- elementary step SiI3* → SiI2* + I* at the Co/Si-terminated (110) surface of CoSi2: harmonic transition-state theory on rev-vdW-DF2 (remark: this method missed its lab check on barriers; no saddle, as the path falls straight to the products) log10 of the forward rate constant in s⁻¹ (200 °C) 11.5, log10 of the forward rate constant in s⁻¹ (300 °C) 11.6, log10 of the forward rate constant in s⁻¹ (400 °C) 11.7
- elementary step CH3NH2* → CH3NH* + H* at the Si/Ti-terminated (0001) surface of Ti5Si3: harmonic transition-state theory on r2SCAN+rVV10//rev-vdW-DF2 (remark: the same calculation in rev-vdW-DF2 missed its lab check on barriers; run without spin, with rev-vdW-DF2's change with spin added; the program warned about an electronic state) log10 of the forward rate constant in s⁻¹ (200 °C) 6.8, log10 of the forward rate constant in s⁻¹ (300 °C) 7.8, log10 of the forward rate constant in s⁻¹ (400 °C) 8.5, log10 of the backward rate constant in s⁻¹ (300 °C, per site at unit coverages) -9.1, log10 of the reaction probability per collision from the gas (300 °C) 0.0
- ZrBr4* + AlH2* → AlH2Br* + ZrBr3* on the Al-terminated (110) surface of D0₂₃ ZrAl3: harmonic transition-state theory on rev-vdW-DF2 (remark: this method missed its lab check on barriers) log10 of the forward rate constant in s⁻¹ (200 °C, per site at unit coverages) 7.8, log10 of the forward rate constant in s⁻¹ (300 °C, per site at unit coverages) 8.5, log10 of the forward rate constant in s⁻¹ (400 °C, per site at unit coverages) 9.1, log10 of the backward rate constant in s⁻¹ (300 °C, per site at unit coverages) 10.6
- reaction Ru(C6H6)(tmm)* → Ru(tmm)* + C6H6* on Ru(0001) precovered with 7.5 NH per nm², 1.59 nm² cell, tmm: trimethylenemethane: harmonic transition-state theory on rev-vdW-DF2 (remark: this method missed its lab check on clean surfaces' barriers; the layer has a lower arrangement that the search missed; the path may rise further; only an estimate, as no saddle converged; may be too fast, as any rise to the separated fragments isn't counted) log10 of the forward rate constant in s⁻¹ (200 °C) 1.9, log10 of the forward rate constant in s⁻¹ (300 °C) 3.8, log10 of the forward rate constant in s⁻¹ (400 °C) 5.1
- the reaction Si3H8* → SiH3SiH2* + SiH3* on Si-terminated C54-TiSi2(111) precovered with 15.4 F per nm², 1.36 nm² cell: harmonic transition-state theory on r2SCAN+rVV10//rev-vdW-DF2 (remark: the same calculation in rev-vdW-DF2 missed its lab check on clean surfaces' barriers; the surface itself rearranges; the layer rearranges into a lower form than its reference; an adsorbed state may be short-lived; it may split as it lands; the layer has a lower arrangement that the search missed; counts from the reactant's rearranged layer; the top may be too high, as its layer is in a higher form than the reactant's; may include a further rebuilding of the surface; only an estimate, as no saddle converged) log10 of the forward rate constant in s⁻¹ (200 °C) -18.6, log10 of the forward rate constant in s⁻¹ (300 °C) -13.6, log10 of the forward rate constant in s⁻¹ (400 °C) -10.1
- the reaction MoOCl4* → MoCl4* + O* on Mo(321) precovered with 7.2 CO per nm², 1.11 nm² cell: harmonic transition-state theory on r2SCAN+rVV10//rev-vdW-DF2 (remark: the same calculation in rev-vdW-DF2 missed its lab check on clean surfaces' barriers; the layer rearranges into a higher form than its reference, and a lower one may exist; it may split as it lands; the saddle has no imaginary mode on a rigid slab; may be too fast, as any rise to the separated fragments isn't counted; further bonds break past the saddle) log10 of the forward rate constant in s⁻¹ (200 °C) 10.2, log10 of the forward rate constant in s⁻¹ (300 °C) 10.6, log10 of the forward rate constant in s⁻¹ (400 °C) 10.9
- the reaction Ta(CH3O)4N* → Ta(CH3O)3N* + CH3O* on N-terminated ε-TaN(10-11): harmonic transition-state theory on optB88-vdW//rev-vdW-DF2 (remark: the same calculation in rev-vdW-DF2 missed its lab check on barriers) log10 of the forward rate constant in s⁻¹ (200 °C) 10.4, log10 of the forward rate constant in s⁻¹ (300 °C) 10.9, log10 of the forward rate constant in s⁻¹ (400 °C) 11.3, log10 of the backward rate constant in s⁻¹ (300 °C, per site at unit coverages) -0.6
- reaction Rh(cyclo[CH2CHCHCHCHCH])(EtCp)* → Rh(EtCp)* + cyclo[CH2CHCHCHCHCH]* on Rh(111): harmonic transition-state theory on r2SCAN+rVV10//rev-vdW-DF2 (remark: the same calculation in rev-vdW-DF2 missed its lab check on barriers; an adsorbate's ring lies on the surface, and has nearly left its metal; an earlier saddle may be higher; the slab's lower magnetic state isn't used) log10 of the forward rate constant in s⁻¹ (200 °C) 5.5, log10 of the forward rate constant in s⁻¹ (300 °C) 6.8, log10 of the forward rate constant in s⁻¹ (400 °C) 7.7
- reaction Si3H8* + Cl* → SiH3SiH2SiH2* + HCl* on Si-terminated IrSi(011) (axes b < a < c) precovered with 7.6 Cl per nm², surface cell area 1.57 nm²: harmonic transition-state theory on optB88-vdW//rev-vdW-DF2 (remark: the same calculation in rev-vdW-DF2 missed its lab check on clean surfaces' barriers; the layer rearranges into a higher form than its reference, and a lower one may exist; may be too fast, as any rise to the separated fragments isn't counted) log10 of the forward rate constant in s⁻¹ (200 °C, per site at unit coverages) -5.5, log10 of the forward rate constant in s⁻¹ (300 °C, per site at unit coverages) -2.7, log10 of the forward rate constant in s⁻¹ (400 °C, per site at unit coverages) -0.7
- HBr* + O* → OH* + Br* at the Mo/Si-terminated (110) facet of tetragonal MoSi2: harmonic transition-state theory on RPBE//rev-vdW-DF2 log10 of the forward rate constant in s⁻¹ (200 °C, per site at unit coverages) 9.9, log10 of the forward rate constant in s⁻¹ (300 °C, per site at unit coverages) 10.3, log10 of the forward rate constant in s⁻¹ (400 °C, per site at unit coverages) 10.6, log10 of the backward rate constant in s⁻¹ (300 °C, per site at unit coverages) 4.0
- dissociation of adsorbed CH3OH into adsorbed CH2OH and H on CO-precovered Ir(211) (9.1 CO per nm²), surface cell area 1.09 nm²: harmonic transition-state theory on RPBE//rev-vdW-DF2 (remark: the reactant is unbound in this method, so this means little) log10 of the forward rate constant in s⁻¹ (200 °C) 1.2, log10 of the forward rate constant in s⁻¹ (300 °C) 3.1, log10 of the forward rate constant in s⁻¹ (400 °C) 4.5
- dissociation of SiH2Cl2* into SiH2Cl* and Cl* on the Si-terminated (112) surface of tetragonal WSi2 precovered with 14.5 Si/nm², surface cell area 1.24 nm²: harmonic transition-state theory on r2SCAN+rVV10//rev-vdW-DF2 (remark: the same calculation in rev-vdW-DF2 missed its lab check on clean surfaces' barriers; the surface itself rearranges; the layer rearranges into a lower form than its reference; an adsorbed state may be short-lived; the search may have missed a lower arrangement of the layer) log10 of the forward rate constant in s⁻¹ (200 °C) 5.9, log10 of the forward rate constant in s⁻¹ (300 °C) 6.9, log10 of the forward rate constant in s⁻¹ (400 °C) 7.7
- SiH2Cl2* → SiHCl2* + H* on Co/Si-terminated CoSi(100) with 3.4 preadsorbed CO per nm², surface cell area 1.17 nm²: harmonic transition-state theory on r2SCAN+rVV10//rev-vdW-DF2 (remark: the same calculation in rev-vdW-DF2 missed its lab check on clean surfaces' barriers; the slab's lower magnetic state isn't used) log10 of the forward rate constant in s⁻¹ (200 °C) 10.2, log10 of the forward rate constant in s⁻¹ (300 °C) 10.7, log10 of the forward rate constant in s⁻¹ (400 °C) 11.1, log10 of the backward rate constant in s⁻¹ (300 °C, per site at unit coverages) 10.2, log10 of the reaction probability per collision from the gas (300 °C, if the layer doesn't block it) 0.0
- Al(C2H5)Cl2* → Al(C2H5)Cl* + Cl*, Al/Cu-terminated η2-CuAl(001), axes b < c < a: harmonic transition-state theory on rev-vdW-DF2 (remark: this method missed its lab check on barriers) log10 of the forward rate constant in s⁻¹ (200 °C) 7.7, log10 of the forward rate constant in s⁻¹ (300 °C) 8.7, log10 of the forward rate constant in s⁻¹ (400 °C) 9.3, log10 of the backward rate constant in s⁻¹ (300 °C, per site at unit coverages) 9.8, log10 of the reaction probability per collision from the gas (300 °C) 0.0
- reaction Al(C2H5)(Cp)* → Al(Cp)* + C2H5* on Al/Ru-terminated RuAl(110): harmonic transition-state theory on rev-vdW-DF2 (remark: this method missed its lab check on barriers; an adsorbate's ring lies on the surface, and has nearly left its metal) log10 of the forward rate constant in s⁻¹ (200 °C) 7.0, log10 of the forward rate constant in s⁻¹ (300 °C) 7.8, log10 of the forward rate constant in s⁻¹ (400 °C) 8.4, log10 of the backward rate constant in s⁻¹ (300 °C, per site at unit coverages) 10.1
- W(CH3)Br4* dissociation into WBr4* and CH3* on W(110): harmonic transition-state theory on rev-vdW-DF2 (remark: this method missed its lab check on barriers; the saddle has no imaginary mode on a rigid slab; further bonds break past the saddle) log10 of the forward rate constant in s⁻¹ (200 °C) 12.2, log10 of the forward rate constant in s⁻¹ (300 °C) 12.2, log10 of the forward rate constant in s⁻¹ (400 °C) 12.2
- reaction SiBr* → Br* + Si* on Si-terminated ZrSi2(021) (axes c < a < b): harmonic transition-state theory on optB88-vdW//rev-vdW-DF2 (remark: the same calculation in rev-vdW-DF2 missed its lab check on barriers) log10 of the forward rate constant in s⁻¹ (200 °C) 7.8, log10 of the forward rate constant in s⁻¹ (300 °C) 8.7, log10 of the forward rate constant in s⁻¹ (400 °C) 9.2, log10 of the backward rate constant in s⁻¹ (300 °C, per site at unit coverages) 4.3
- reaction Si(CH3)3* → Si(CH3)2* + CH3* on Al/Cu-terminated θ-CuAl2(101): harmonic transition-state theory on RPBE//rev-vdW-DF2 log10 of the forward rate constant in s⁻¹ (200 °C) 3.6, log10 of the forward rate constant in s⁻¹ (300 °C) 5.3, log10 of the forward rate constant in s⁻¹ (400 °C) 6.4, log10 of the backward rate constant in s⁻¹ (300 °C, per site at unit coverages) 6.9
- reaction cyclo[C(CHCH2)CHCHCHCH]* → cyclo[C(CCH2)CHCHCHCH]* + H* on Ru/Si-terminated CsCl-type RuSi(110) precovered with 14.4 Si per nm², surface cell area 0.97 nm²: harmonic transition-state theory on optB88-vdW//rev-vdW-DF2 (remark: the same calculation in rev-vdW-DF2 missed its lab check on clean surfaces' barriers; the surface itself rearranges; the layer rearranges into a higher form than its reference, and a lower one may exist; the barrier may be too high, as the path starts above the reactants' lowest state) log10 of the forward rate constant in s⁻¹ (200 °C) -3.2, log10 of the forward rate constant in s⁻¹ (300 °C) -0.3, log10 of the forward rate constant in s⁻¹ (400 °C) 1.8
- MoF6* + Si* → MoF5* + SiF* on Mo3Si(110) (Si termination, precovered with 8.9 Si per nm²), surface cell area 1.35 nm²: harmonic transition-state theory on rev-vdW-DF2 (remark: this method missed its lab check on clean surfaces' barriers; the barrier may be far too high, as the path may not begin at the reactant's lowest pose; the barrier may be too low, as DFT didn't follow the whole path; DFT didn't follow the whole path; may be too fast, as any rise to the separated fragments isn't counted) log10 of the forward rate constant in s⁻¹ (200 °C, per site at unit coverages) 0.9, log10 of the forward rate constant in s⁻¹ (300 °C, per site at unit coverages) 3.1, log10 of the forward rate constant in s⁻¹ (400 °C, per site at unit coverages) 4.5
- SiH3N(CH3)2* → N(CH3)2* + SiH3* on F-precovered, Si-terminated NbSi2(10-12) (16.3 F/nm²), surface cell area 1.53 nm²: harmonic transition-state theory on optB88-vdW//rev-vdW-DF2 (remark: the same calculation in rev-vdW-DF2 missed its lab check on clean surfaces' barriers; the surface itself rearranges; it may split as it lands; the layer has a lower arrangement that the search missed; a structure isn't fully relaxed; the layer rearranges into a higher form than its reference, and a lower one may exist; may include a further rebuilding of the surface; the barrier may be too low, as DFT didn't follow the whole path; may be too fast, as any rise to the separated fragments isn't counted) log10 of the forward rate constant in s⁻¹ (200 °C) -12.3, log10 of the forward rate constant in s⁻¹ (300 °C) -8.1, log10 of the forward rate constant in s⁻¹ (400 °C) -5.0
- decomposition of surface-bound CHCHCHCH to surface-bound CHCHCH and CH on aluminum-terminated Ni2Al3(10-11): harmonic transition-state theory on r2SCAN+rVV10//rev-vdW-DF2 (remark: the same calculation in rev-vdW-DF2 missed its lab check on barriers) log10 of the forward rate constant in s⁻¹ (200 °C) 4.9, log10 of the forward rate constant in s⁻¹ (300 °C) 6.3, log10 of the forward rate constant in s⁻¹ (400 °C) 7.4, log10 of the backward rate constant in s⁻¹ (300 °C, per site at unit coverages) -9.2
- the reaction dmap* + CH3CH2OH* → Hdmap* + CH3CH2O* on Cu(111), Hdmap: 1-dimethylamino-2-propanol, dmap: 1-dimethylamino-2-propoxide: harmonic transition-state theory on rev-vdW-DF2 (remark: this method missed its lab check on barriers) log10 of the forward rate constant in s⁻¹ (200 °C, per site at unit coverages) 10.3, log10 of the forward rate constant in s⁻¹ (300 °C, per site at unit coverages) 10.6, log10 of the forward rate constant in s⁻¹ (400 °C, per site at unit coverages) 10.7, log10 of the backward rate constant in s⁻¹ (300 °C, per site at unit coverages) 12.0
- elementary step SiF2N(CH3)2* → SiFN(CH3)2* + F* on the Si-terminated (210) surface of HfSi (cell with b < c < a): harmonic transition-state theory on optB88-vdW//rev-vdW-DF2 (remark: the same calculation in rev-vdW-DF2 missed its lab check on barriers) log10 of the forward rate constant in s⁻¹ (200 °C) 10.4, log10 of the forward rate constant in s⁻¹ (300 °C) 10.9, log10 of the forward rate constant in s⁻¹ (400 °C) 11.2, log10 of the backward rate constant in s⁻¹ (300 °C, per site at unit coverages) 8.5
- CCHCHCO* dissociation into CHCHC* and CO* on Pt(111): harmonic transition-state theory on optB88-vdW//rev-vdW-DF2 (remark: the same calculation in rev-vdW-DF2 missed its lab check on barriers) log10 of the forward rate constant in s⁻¹ (200 °C) 3.6, log10 of the forward rate constant in s⁻¹ (300 °C) 5.3, log10 of the forward rate constant in s⁻¹ (400 °C) 6.4, log10 of the backward rate constant in s⁻¹ (300 °C, per site at unit coverages) 2.5